the gas-phase electron-impact dissociative ionization e + WHF2 → WHF⁺ + F + 2e was studied in ωB97M-V//ωB97X-D3(BJ) (remark: not checked against measurements; a ground state's spin is unsure), where its thermodynamic threshold (T = 0 K) equals 14.15 eV. Within PBE0-D3(BJ)//ωB97X-D3(BJ), the ionizing electron–Fe(CO)4(OH2) collision producing Fe(CO)3(OH2) + CO⁺ + 2e in the gas phase (remark: not checked against measurements; the double hybrid and the other functionals disagree) is found to have a thermodynamic threshold (T = 0 K) of 14.95 eV. the gas-phase dissociative ionization e⁻ + SiCl(NMe2) → Si(NMe2) + Cl⁺ + 2 e⁻ was studied in ωB97M-V//ωB97X-D3(BJ) (remark: not checked against measurements), where its thermodynamic threshold (T = 0 K) equals 17.60 eV. Within ωB97M-V//ωB97X-D3(BJ), the gas-phase dissociative electron attachment e⁻ + AsCl2(NCO) → AsCl(NCO)⁻ + Cl (remark: not checked against measurements) is found to have a thermodynamic threshold (T = 0 K) of 1.35 eV.